Calculated properties

Within TM, Zn<sub>4</sub>Cd<sub>2</sub>Mg<sub>6</sub>Te<sub>3</sub>S<sub>9</sub> (Pm) (remark: doubtful: it includes the strain energy of another functional's geometry) is found to have a ΔE<sub>mix</sub> vs. R3m Mg<sub>3</sub>CdZn<sub>2</sub>S<sub>6</sub> and R3m Mg<sub>3</sub>CdZn<sub>2</sub>Te<sub>6</sub> of 68.05 meV/atom.